formula  symmetry  method  result
monoclinic ordered Mg0.75Cd0.25Sb  P21  r2SCAN+rVV10  volume 28.4 Å³ per atom
Ta7BiO  R3  a learned potential, on a structure that the potential relaxed and DFT didn't  volume by a learned potential, on a structure that it relaxed and DFT didn't 17.52 Å³ per atom; formation energy by a learned potential, on a structure that it relaxed and DFT didn't -0.264 eV per atom; energy above rivals by a learned potential, on a structure that it relaxed and DFT didn't 225 meV per atom